r2SCAN+rVV10 shifted to the HSE06 gap predicts that C4H6PtS6 (P21/c) has a long-wavelength refractive index of 2.26, an electronic contribution to the dielectric constant of 5.13, a refractive index n (λ = 589 nm) of 2.53, a Δn (long-wavelength limit) of 0.604, a Δn(589 nm) of 0.922 and a direct optical absorption onset E_onset at 1 μm⁻¹ of 1.93 eV.
r2SCAN gives CrFe5Ni6 (C2/m) a mean atoms-in-molecules (AIM) basin volume for Cr of 10.1 Å³, a mean atoms-in-molecules (AIM) basin volume for Fe of 10.8 Å³ and a mean atoms-in-molecules (AIM) basin volume for Ni of 11.9 Å³.
r2SCAN predicts that CoSbSc (P-62m) has a formation enthalpy of -0.60 eV/atom.
r2SCAN predicts that GaGe7Zr4 (I-4m2) has a formation enthalpy of -0.64 eV/atom.
r2SCAN predicts that CuPdScZn (F-43m) has a formation enthalpy of -0.51 eV/atom.
HSE06 gives Cs2RbTbCl6 (P21/c) (remark: 4f levels left out) a calculated min. direct gap of 6.86 eV.
r2SCAN predicts that Ag2InMg (P6_3/mmc) has a volume per atom of 19.7 Å³/atom.
r2SCAN gives NbRhIn (P63/mmc) a principal EFG component V_zz at the Rh site of 2.09 ×10²¹ V/m², a Rh-site field-gradient asymmetry parameter of 0.00, a principal EFG component V_zz at the In site of 3.85 ×10²¹ V/m², an In-site field-gradient asymmetry parameter of 0.00, an In NQCC (absolute value) of 71.8 MHz and a max. NQR freq. (In) of 12.0 MHz.
r2SCAN+U gives Ca2TiWO6 (P-1) a ratio of bulk to shear moduli (K/G) of 2.66, a longitudinal wave velocity of 6.93 km s⁻¹, a shear-wave speed c_s of 3.47 km s⁻¹, an average speed of sound of 3.89 km s⁻¹, a θ_D of 510 K and a minimum lattice thermal conductivity of 1.5 W/(m K).
r2SCAN+rVV10 gives Y5SiTe5 (C2/m) a shortest Y–Si bond length of 2.86 Å and a shortest Y–Te bond length of 3.01 Å.
r2SCAN gives RhZn3 (Pmmn) a free-carrier plasma frequency of 5.59 eV, an rms Fermi velocity ⟨v_F²⟩^(1/2) of 6.74 ×10⁵ m/s, a ρ_0λ product of 11.0 ×10⁻¹⁶ Ω m², a lowest plasma frequency ω_p of 4.64 eV, a maximum plasma energy ħω_p of 6.56 eV and a ρλ product along the best axis of 8.45 ×10⁻¹⁶ Ω m².
r2SCAN predicts that Ni2P4Zr9 (P4/mbm) has an imaginary part of the interband dielectric function at 3 eV of 13 and an imaginary part of the interband dielectric function at 5 eV of 10.
r2SCAN predicts that N3RuSr2 (C2/c) has a shortest Ru–N bond length of 1.84 Å and a shortest Sr–N bond length of 2.58 Å.
r2SCAN gives Al4Ge2Sr3 (P-62m) an imaginary part of the interband dielectric function at 3 eV of 17 and an imaginary part of the interband dielectric function at 5 eV of 3.7.
r2SCAN predicts that Y3S4 (C2/m) has a free-carrier plasma frequency of 3.14 eV, an rms Fermi velocity ⟨v_F²⟩^(1/2) of 6.02 ×10⁵ m/s, a ρ_0λ product of 30.8 ×10⁻¹⁶ Ω m², a lowest plasma frequency ω_p of 2.62 eV, a maximum plasma energy ħω_p of 3.90 eV and a ρλ product along the best axis of 20.5 ×10⁻¹⁶ Ω m².
r2SCAN gives B2TeTi5 (I4/mcm) a formation enthalpy of -0.62 eV/atom.
r2SCAN predicts that LaIrSb (P-62m) has a volume per atom of 23.2 Å³/atom.
r2SCAN+rVV10 gives C15H12FN3O2 (P-1) a N 2p electron count per atom (filled states) of 3.8, a centroid of the occupied N 2p PDOS (E_VBM = 0) of -4.21 eV, a F 2p electron count per atom (filled states) of 5.3 and a centroid of the occupied F 2p PDOS (E_VBM = 0) of -5.94 eV.
r2SCAN predicts that MgZr4Ag (P4/mmm) has a shortest Zr–Ag bond length of 3.03 Å, a shortest Zr–Zr distance of 3.13 Å and a shortest Mg–Mg distance of 3.17 Å.
r2SCAN+U+rVV10 predicts that CsKCoI4 (P21/m) has a Curie–Weiss temperature of -15 K.
HSE06 predicts that C4H12Cl4S2Sn (P2_1/c) has a calculated bandgap energy of 3.83 eV.
r2SCAN+rVV10 predicts that La4SnSeS2 (P2/m) has an average partial charge on lanthanum by Bader partitioning of 1.56 e, an average partial charge on tin by Bader partitioning of -1.74 e, an average partial charge on selenium by Bader partitioning of -1.45 e and an average partial charge on sulfur by Bader partitioning of -1.53 e.
r2SCAN+U shifted to the HSE06 gap gives CrK2O3 (C2/c) a long-wavelength refractive index of 1.82, an electronic contribution to the dielectric constant of 3.30, a refractive index n (λ = 589 nm) of 1.86, a Δn (long-wavelength limit) of 0.141, a Δn(589 nm) of 0.159 and a ν_d of 28.
r2SCAN gives IrSbTi6 (Pm-3) a modulus of rigidity of 48.2 GPa, a Young's modulus E of 130 GPa, a ν of 0.35, a calculated density of 7.54 g/cm3, a bulk modulus B of 144 GPa and a universal anisotropy index A^U of 0.33.
r2SCAN predicts that Al3Ti2Zn (Cmmm) has an imaginary part of the interband dielectric function at 0.5 eV of 41, an imaginary part of the interband dielectric function at 0.75 eV of 36, an imaginary part of the interband dielectric function at 1 eV of 35, an imaginary part of the interband dielectric function at 1.25 eV of 29, an imaginary part of the interband dielectric function at 1.5 eV of 24 and an imaginary part of the interband dielectric function at 2 eV of 21.
r2SCAN gives Ce4N8Pa3U (R-3m) a N 2p electron count per atom (filled states) of 3.8 and a centroid of the occupied N 2p PDOS (E_F = 0) of -3.82 eV.
HSE06 predicts that Cs3Pr2ScSe6 (C2/m) (remark: 4f levels left out) has a calculated min. direct gap of 2.84 eV.
r2SCAN predicts that InMgSn2 (P4/mmm) has an abs. cross section per particle volume (small sphere in water, 400–700 nm) of 5.6 μm²/μm³ and an abs. cross section per particle volume (small sphere in water, 700–1350 nm) of 1.8 μm²/μm³.
r2SCAN predicts that Sc3SnZn2 (Cmmm) has an abs. cross section per particle volume (small sphere in water, 400–700 nm) of 15 μm²/μm³ and an abs. cross section per particle volume (small sphere in water, 700–1350 nm) of 4.0 μm²/μm³.
r2SCAN gives Ag2ScSn2Y (P3m1) a DOS at E_F with SOC of 0.15 per eV per atom.
r2SCAN predicts that ZrCrAl (Imma) has a Zr 4d electron count per atom (filled states) of 3.1, a centroid of the occupied Zr 4d PDOS (E_F = 0) of -1.65 eV, a Cr 3d electron count per atom (filled states) of 5.0, a centroid of the occupied Cr 3d PDOS (E_F = 0) of -2.15 eV, an Al 3p electron count per atom (filled states) of 2.5 and a centroid of the occupied Al 3p PDOS (E_F = 0) of -2.82 eV.
r2SCAN predicts that CaF4Zn (I4_1/amd) has a formation energy relative to the convex hull of 79 meV per atom, a cohesive energy of 4.52 eV/atom and a calculated density of 3.43 g/cm3.